Formula  Symmetry  Case  Functional  Remark  Result  observed
B1 SrTe  -  substitutional Hg on the Sr site, 1 in every 16 substituted  AM05  doubtful: it includes the strain energy of another functional's geometry  substitution energy E_sub 4.27 eV  -
Bi₃SbTe₆  Cm  atomically thin sheet, 2L  PBEsol+D3(BJ)  doubtful  IP 4.83 eV  -
Sn₃ZnO₄  Pmm2  atomically thin sheet, 2L  PBE+D3(BJ)  -  cleavage energy E_cl 0.45 J/m2  -
fct FePt(110) surface  -  9.5 Å thick  PBE  -  vacuum work function 4.93 eV  -
RhCuAl₂  P4/mmm  neutral Al vacancy, pure-element reservoirs, 32-atom supercell  rSCAN  doubtful: it includes the strain energy of another functional's geometry  E_form 1.93 eV  -
MgZnO2  R-3m  (10-10) surface, 4.3 Å film  PBEsol  -  IP 4.10 eV  -
HfZrSi₂O₈  P2  -  PBEsol  -  average distance from Si to its 6 nearest neighbors 1.828 angstrom  -
Zn2NCl  R3m  sheet, 1 layer  PBE+D3(BJ)  doubtful  electron affinity χ 3.57 eV  -
HfSSe  P3m1  P substituting for Se, 1 in 9  SevenNet-0+D3(BJ) (machine-learned potential)  -  substitution energy E_sub 1.55 eV  -
TiPtSiGe  Pmn2₁  -  PBE  -  ΔE_f -0.55 eV per atom  -
Sn₆C₅Ge  P3m1  substitutional N on the C site (site 2 of 5), N doping level: 20%  LDA (VWN)  doubtful: the average over energy may be far from the value at the Fermi level itself, and can even change the other way  average DOS within approximately ±0.4 eV of the Fermi level 0.288 states/eV per atom  -
cristobalite SiO₂(001) surface  P4₁2₁2  7.0 Å thick  PBEsol  -  electron affinity χ 4.56 eV  SiO2 (phase not stated): electron affinity = 0.9 eV
InGa₂AlO₆  R3  neutral Al vacancy, supercell size: 40 atoms  HSEsol  -  calculated largest energy gap near the Fermi level 3.073 eV; calculated highest occupied to lowest unoccupied eigenvalue gap 0.480 eV; net μ_spin per cell 3 Bohr magnetons; maximum local spin moment 0.515 Bohr magnetons  -
1T-TiSe₂  -  -  PBE  -  average DOS within approximately ±0.2 eV of the Fermi level 0.312 states/eV per atom; average electron speed at the Fermi level 4.189 10⁵ m/s  -
PbS₂  I4/mcm  neutral Pb vacancy, supercell size: 24 atoms  PBEsol  -  average outward breathing displacement of the defect's nearest neighbours 0.025 angstrom; largest displacement of a host atom 0.251 angstrom  -
GaAl₅As₆  C2/m  -  PBE  -  average DOS within approximately ±0.4 eV of the Fermi level 0.284 states/eV per atom  -
Cs₂Rb  Fmmm  -  PBEsol  doubtful  average DOS within approximately ±0.2 eV of the Fermi level 1.070 states/eV per atom  -
Fe12Pt2SiGe  I4/mmm  -  PBE  -  net spin moment 1.82 μB per atom  -
Bi₃Se₄  R3̄m  atomically thin sheet, layer number N = 1  PBE+D4  -  vacuum work function 4.73 eV  -
Ta₂VC₃  I4/mmm  neutral C vacancy (next to 5 Ta and 1 V), supercell size: 30 atoms  r2SCAN  -  average DOS within approximately ±0.4 eV of the Fermi level 0.437 states/eV per atom  -
InAlPAs(112̄0) surface  R3m  8.1 Å thick  PET-MAD-S 1.6 (machine-learned potential)  -  surface formation energy 0.66 J/m2  -
MoRuP  P31m  neutral H at an interstitial site, pure-element reservoirs, 27-atom supercell  PET-OMat-S (machine-learned potential)  -  E_form 0.82 eV  -
Co₂SbAsS₂(001) surface  P2₁  5.7 Å thick  PBE  -  surface formation energy 0.71 J/m2  -
beta-GaS  P6₃/mmc  atomically thin sheet, 4L  PBE+D3  -  IP 5.60 eV  GaS (P63/mmc): ionisation energy = 6.5 eV
SnGe3  Fmm2  neutral Sn vacancy, 32-atom cell, Sn-rich  PW91  doubtful: it includes the strain energy of another functional's geometry  E_form 1.77 eV  -
Mg3B2O6  Pnnm  -  vdW-DF  -  calculated largest energy gap near the Fermi level 5.742 eV; calculated highest occupied to lowest unoccupied eigenvalue gap 5.742 eV  -
PdPtSTe  R3m  -  r2SCAN  -  average DOS within approximately ±0.2 eV of the Fermi level 0.527 states/eV per atom; average electron speed at the Fermi level 6.455 10⁵ m/s  -
PtNiGe₂(100) surface  Pmn2₁  3.6 Å thick  PBE  -  vacuum work function 4.91 eV  -
Pt3ZnS6  Cmmm  -  r2SCAN  doubtful: it includes the strain energy of another functional's geometry  ΔE_f -0.43 eV per atom  -
TiPI  P3m1  substitutional Se on the P site, 1 in every 9 substituted  PBE+D3(BJ)  -  lattice parameter along the a axis 3.655 angstrom; unit cell dimension c 5.999 angstrom; average bond length at the dopant site (3 nearest neighbors) 2.549 angstrom; relative change in volume per atom 1.021 %  -
InGaSSe  P6̄m2  substitutional Cd on the Ga site, 1 in every 8 substituted  LDA  doubtful  net μ_spin per cell 0.394 Bohr magnetons; maximum local spin moment 0.027 Bohr magnetons  -
AuInSn  C2/m  -  r2SCAN  -  ΔE_f -0.09 eV per atom  -